First-principles data

BaAlInPo4 [P422] / PBEsol / median optical transition energy: 2.953 eV / energy relative to the ordered I222 structure: 1.843 meV atom⁻¹
chalcopyrite copper aluminum disulfide / PBEsol / median optical transition energy: 5.922 eV
trigonal Ge₂Bi₂S₅ [P3̄m1], +1.2% isotropic strain within the (0001) plane / rev-vdW-DF2 / median optical transition energy: 2.624 eV / strain energy: 1.980 meV atom⁻¹ / average in-plane normal stress (+ tensile, − compressive): 1.213 GPa
monoclinic CdNb₂O₆ (cadmium metaniobate) [C2/m], -1.2% isotropic strain within the (001) plane / r2SCAN / median optical transition energy: 7.747 eV / strain energy: 3.059 meV atom⁻¹ / average in-plane normal stress (+ tensile, − compressive): -2.827 GPa
trigonal WTeO₆ [P3] / GW (G0W0 from PBE) / median optical transition energy: 6.519 eV
tetragonal HfTiGe₂O₈ [I4̄], -0.8% isotropic strain within the (001) plane / r2SCAN / median optical transition energy: 8.098 eV / strain energy: 2.224 meV atom⁻¹ / average in-plane normal stress (+ tensile, − compressive): -4.214 GPa
monoclinic BaSrBi₂O₆ [Cm] / LAK / median optical transition energy: 4.199 eV
orthorhombic Mg₂AsN₃ [Cmc2₁], under +3.38% shear between [100] and [001] / PBEsol / median optical transition energy: 7.483 eV / strain energy: 3.373 meV atom⁻¹ / shear stress τ: 2.641 GPa
cubic BaSrAgBi [F4̄3m] / r2SCAN / median optical transition energy: 0.983 eV
tetragonal BaZrO₃ (barium zirconate) [I4/mcm], under +2.25% shear between [100] and [001] / PBEsol / median optical transition energy: 8.123 eV / strain energy: 1.700 meV atom⁻¹ / shear stress τ: 1.750 GPa
Rb2InBiCl6 [Fm-3m] / PBEsol / median optical transition energy: 2.716 eV
monoclinic Ru₂As₃P [Pm] / r2SCAN+rVV10 / median optical transition energy: 3.755 eV